Computed values

Calculations on InP (F-43m) with 6.25% of the P atoms replaced by Bi (1.2×10²¹ cm⁻³) (ordered neutral dopants, r2SCAN+rVV10 lattice parameters of the pristine host, spin-orbit coupling neglected) with r2SCAN (remark: not checked against measurements) yield a band velocity relative to the undoped band's (corrected for the array's band folding, conduction band, at the level that one electron per dopant would reach) of 1.02, a spectral weight kept by the unfolded band (conduction band, at the level that one electron per dopant would reach) of 87 %, a share of the band on Bi (conduction band, at the level that one electron per dopant would reach) of 1.2 % and a share of the band on the replaced atom before doping (conduction band, at the level that one electron per dopant would reach) of 2.6 %.
With r2SCAN+rVV10//rev-vdW-DF2, we obtain for the (011) face of Rh₂Si (space group Pnma) (outer planes as cut: Rh2/Rh2/Rh2/Si2 at depths of 0.0/0.4/1.3/1.4 Å, axes: 5.5 × 3.9 × 7.4 Å) (remark: not checked against measurements) a surface energy (at mid-range chemical potentials) of 3.03 J/m².
Calculations on the aqueous cleavage of the Si-N bond of SiH2(NH2)-NHSiH3 (a cluster model of hydrogen-rich nitride or polysilazane) by F⁻ (3 further explicit waters, etchant at 1 mol/L, associative path) with LC-ωPBE-D3(BJ)/SMD//B3LYP-D4 (remark: this method missed its lab check; ωB97M-V's Si-N barriers are far below those from measured etch rates) yield a Gibbs energy barrier at 25 °C (largest rise from the reactants or any minimum reached first) of 76.6 kJ/mol and a log10 of the Eyring rate per bond in s⁻¹ (25 °C, 1 mol/L of etchant) of -0.6.
With r2SCAN+rVV10, we obtain for polar orthorhombic (Pca21) HfO₂ with Ti on 6.25% of the cation sites ((001)-oriented film, ε = 0% (biaxial), one Hf₃₀Ti₂O₆₄ special quasirandom structure, monodomain, x1 along the long cell axis, x3 along P referenced to fluorite) (remark: not checked against measurements) a piezoelectric constant d33,f of a clamped film (along its normal) of -3.94 pm/V.
Calculations on the gas-phase dissociation AsO(OH)2⁻ → AsO(OH) + OH⁻ with ωB97M-V//ωB97X-D3(BJ) (remark: not checked against measurements) yield a dissociation energy at 0 K of 3.15 eV.
Calculations on bis(ethylcyclopentadienyl)ruthenium adsorbed on a full inhibitor layer of 1,2-ethanedithiol (bound by ethanedithiol → C2H5S2* + ½ H2; 3.2 per nm²) on pristine Ru(0001) (1.57 nm² supercell) with optB88-vdW//r2SCAN+rVV10 (remark: not checked against measurements) yield a molecular adsorption energy (negative if bound) of -0.89 eV.
Calculations on an O atom (bonded to 2 Ga and 2 Zn at 1.87 to 2.26 Å) in amorphous ternary oxide containing gallium and zinc in a mole ratio of 1 to 1 (quenched, defect-free, sample ID 2) with HSE06 on r2SCAN geometries (remark: such values missed their lab check; a learned potential made the glass) yield a quadrupole coupling C_Q of ¹⁷O of -4.12 MHz.
With PBE0-D3(BJ)//ωB97X-D3(BJ), we obtain for the gas-phase dissociation GeHEt3 → GeHEt2 + C2H5 (remark: not checked against measurements) a bond dissociation energy at 0 K of 3.11 eV.
With DD-PBE0 + transition-state theory with r2SCAN prefactors, we obtain for H_i in a-InGaZnO₄ (quench rate 3 K/ps) (realization no. 3 of the 168-atom cell) (remark: a learned potential made the glass; the activation energy is too high, to judge by measurements) a log10 of the defect's diffusivity in cm²/s (charge +1, at 100 °C) of -16.6, a log10 of the defect's diffusivity in cm²/s (charge +1, at 200 °C) of -13.5, a log10 of the defect's diffusivity in cm²/s (charge +1, at 300 °C) of -11.5 and a log10 of the defect's diffusivity in cm²/s (charge +1, at 400 °C) of -10.1.
Calculations on SiH* → H* + Si* on Si-precovered Mo(110) (14.3 Si atoms/nm²) (surface cell area 1.12 nm²) with rev-vdW-DF2 (remark: this method missed its lab check on clean surfaces' barriers; the surface itself rearranges) yield an activation barrier from the adsorbed reactant of 0.34 eV and an energy of the transition state less that on the clean surface, both relative to the gas of 1.16 eV.
Calculations on the point defect As_C in 3C-SiC (charge +1, defect conc. 1E20 cm-3, w/o free-carrier scattering) with PBEsol (partly with r2SCAN force constants) + T-matrix and Boltzmann transport (remark: the same calculation in r2SCAN missed its lab check on dopants that give free carriers) yield a mean phonon-defect scattering rate from the mass change alone (2 THz) of 0.45 ns⁻¹, a mean phonon-defect scattering rate from the mass change alone (3 THz) of 3.1 ns⁻¹, a mean phonon-defect scattering rate from the mass change alone (4 THz) of 16 ns⁻¹, a mean phonon-defect scattering rate from the mass change alone (6 THz) of 230 ns⁻¹, a mean phonon-defect scattering rate from the mass change alone (8 THz) of 91 ns⁻¹ and a mean phonon-defect scattering rate from the mass change alone (12 THz) of 67 ns⁻¹.
With HSE06 on r2SCAN geometries, we obtain for a Ga atom (bonded to 4 O; 3.50 Å from the defect) at interstitial H (charge -1; as H on metal; nearest metals Zn at 1.6 Å, Zn at 1.9 Å, Zn at 2.6 Å, Ga at 2.8 Å and Zn at 3.2 Å) in amorphous InGaZnO_x (In/Ga/Zn molar ratio 1/1/2) (remark: such values missed their lab check; a learned potential made the glass; usually not the lowest form at this charge) a quadrupole coupling C_Q of ⁷¹Ga of -34.3 MHz.